At the r²SCAN+rVV10 level, cubic cesium silver yttrium iodide Cs2AgYI6 [Fm-3m] shows a Bader partial charge averaged over Cs sites of 0.86 e, a Bader partial charge averaged over Ag sites of 0.44 e, a Bader partial charge averaged over Y sites of 1.95 e and a Bader partial charge averaged over I sites of -0.69 e.
According to r²SCAN, monoclinic intermetallic La2PdPtCu [P21/m] has a Bader partial charge averaged over La sites of 1.45 e, a Bader partial charge averaged over Pd sites of -1.05 e, a Bader partial charge averaged over Pt sites of -1.62 e and a Bader partial charge averaged over Cu sites of -0.22 e.
At the r²SCAN level, monoclinic intermetallic Sr2NiSn2 [C2/m] shows an imaginary part of the interband dielectric function at 3 eV of 9.6 and an imaginary part of the interband dielectric function at 5 eV of 6.2.
According to r²SCAN+rVV10, Cs2HgBrCl3 [Immm] has a magnitude of the Br quadrupole coupling constant of 237 MHz and a highest ν_NQR(Br) of 118 MHz.
According to r²SCAN+U, monoclinic cerium actinium cobalt oxide CeAc2CoO6 [P21/c] has a mean Ce Bader volume of 14.9 Å^3, a mean Co Bader volume of 9.5 Å^3, a mean Ac Bader volume of 21.4 Å^3 and a mean O Bader volume of 13.9 Å^3.
According to r²SCAN, tetragonal calcium scandium indium oxide Ca2ScInO [P4/mmm] has a Vzz(Ca) of -1.61 ×10²¹ V/m², an EFG asymmetry (Ca) of 0.66, a magnitude of the Ca quadrupole coupling constant of 1.59 MHz, a highest ν_NQR(Ca) of 0.325 MHz, a Vzz(Sc) of -2.32 ×10²¹ V/m² and an EFG asymmetry (Sc) of 0.00.
At the r²SCAN level, Sc12Co6Sb [Im-3] shows a magnetic moment on the scandium atom of -0.11 μ_B and a magnetic moment on the cobalt atom of 0.67 μ_B.
According to r²SCAN+U, triclinic Sr11LaFe6Mo6O36 [P1] has a calculated band gap Eg of 0.5 eV.
At the r²SCAN+rVV10 level, rhombohedral cesium thallium lanthanum chloride CsTl2LaCl6 [R3] shows a mean Cs Bader volume of 39.0 Å^3, a mean Tl Bader volume of 33.9 Å^3, a mean La Bader volume of 21.4 Å^3 and a mean Cl Bader volume of 36.1 Å^3.
At the r²SCAN level, orthorhombic yttrium scandium gold silicide YSc2Au4Si4 [Immm] shows a N_4d(EF) of Y in states/(eV·Y atom) of 0.53, a N_3d(EF) of Sc in states/(eV·Sc atom) of 0.37, a N_5d(EF) of Au in states/(eV·Au atom) of 0.067 and a N_3p(EF) of Si in states/(eV·Si atom) of 0.13.
According to r²SCAN, hexagonal intermetallic CaMg3Ag2 [P6/mmm] has a magnitude of the Mg quadrupole coupling constant of 7.72 MHz, a highest ν_NQR(Mg) of 2.29 MHz, a Vzz(Ag) of -1.63 ×10²¹ V/m² and an EFG asymmetry (Ag) of 0.00.
At the r²SCAN level, Sr2CaCu9 [R-3m] shows a N_4d(EF) of Sr in states/(eV·Sr atom) of 0.90, a N_3d(EF) of Ca in states/(eV·Ca atom) of 0.39 and a N_3d(EF) of Cu in states/(eV·Cu atom) of 0.11.
At the r²SCAN level, Ta6C5 [C2/m] shows a g(EF) of 0.30 per eV per atom.
According to r²SCAN+U, monoclinic CrTi2(PO4)3 [C2/c] has a bandgap pressure coefficient αP of -2.4 meV/GPa, a calculated band-gap deformation potential dE_g/d ln V of 0.33 eV, a calculated change in the smallest direct energy gap per unit volumetric strain of 0.33 eV, a normalized volume derivative of the magnetic moment, (V/M)(dM/dV) of 0.25 and a bulk modulus −V(∂P/∂V) of 138 GPa.
According to r²SCAN+U, MgGaVO4 [P4122] has a ΔEf of -2.6 eV per atom.
At the r²SCAN+rVV10 level, monoclinic hafnium tantalum selenide HfTaSe4 [C2/m] shows a Bader partial charge averaged over Hf sites of 1.99 e, a Bader partial charge averaged over Ta sites of 1.79 e and a Bader partial charge averaged over Se sites of -0.95 e.
At the r²SCAN level, monoclinic intermetallic Ta8W2Mo [C2/m] shows a g(EF) of 0.83 per eV per atom.
At the r²SCAN level, tetragonal ordered MgIn0.75Al0.25 [P4/mmm] shows an intraband plasma frequency of 8.92 eV, a √⟨v_F²⟩ of 13.4 ×10⁵ m/s, a ρλ of 8.69 ×10⁻¹⁶ Ω m², a minimum plasma frequency of 8.19 eV, a maximum Drude plasma frequency of 9.27 eV and a resistivity × MFP along the best axis of 8.10 ×10⁻¹⁶ Ω m².
At the r²SCAN level, orthorhombic hafnium vanadium boride HfVB4 [Immm] shows a Vzz(Hf) of 6.78 ×10²¹ V/m², an EFG asymmetry (Hf) of 0.15, a magnitude of the Hf quadrupole coupling constant of 553 MHz, a highest ν_NQR(Hf) of 118 MHz, a Vzz(V) of -2.11 ×10²¹ V/m² and an EFG asymmetry (V) of 0.71.
At the r²SCAN level, rhombohedral intermetallic La2Mg5Zn12 [R-3m] shows a spectral reflectance R(λ) at 450 nm of 64 %, a spectral reflectance R(λ) at 550 nm of 71 %, a spectral reflectance R(λ) at 633 nm of 69 % and a spectral reflectance R(λ) at 650 nm of 68 %.
At the r²SCAN level, monoclinic intermetallic W2RhPt6 [C2/m] shows a N_5d(EF) of W in states/(eV·W atom) of 0.83, a N_4d(EF) of Rh in states/(eV·Rh atom) of 0.91 and a N_5d(EF) of Pt in states/(eV·Pt atom) of 0.60.
At the r²SCAN+rVV10 level, rhombohedral intermetallic Ba2PdIn [R3m] shows a Vzz(Pd) of 9.12 ×10²¹ V/m², an EFG asymmetry (Pd) of 0.00, a magnitude of the Pd quadrupole coupling constant of 146 MHz, a highest ν_NQR(Pd) of 43.7 MHz, a Vzz(In) of 12.7 ×10²¹ V/m² and an EFG asymmetry (In) of 0.00.
According to r²SCAN, triclinic intermetallic Zr5Mn7 [P-1] has a Zr 4d orbital occupancy per atom of 3.3, a Zr 4d-band center vs. EF (occupied states) of -1.57 eV, a Mn 3d orbital occupancy per atom of 5.6 and a Mn 3d-band center vs. EF (occupied states) of -2.86 eV.
At the r²SCAN level, tetragonal nickel gallium silicide Ni7GaSi2 [I4/mmm] shows a Si 3p orbital occupancy per atom of 3.1 and a Si 3p-band center vs. EF (occupied states) of -4.49 eV.